First-principles data

- WMoTe4 (P-6m2): LDA+SOC hole mass (harmonic mean over directions) 0.400 m_e
- MgZnO₂ (Pmn2₁), uniaxial [010] strain of +2%: PBE+D3(BJ) (remark: doubtful) hole mass (harmonic mean over directions) 0.953 m_e
- strontium aluminum tantalate (Sr₂AlTaO₆) (P4/mmm), +3.6% [001]/[100] shear strain: PBE (remark: doubtful) hole mass (harmonic mean over directions) 1.268 m_e
- CdZnW₂O₈ (P2): PBEsol (remark: doubtful) hole mass (harmonic mean over directions) 1.066 m_e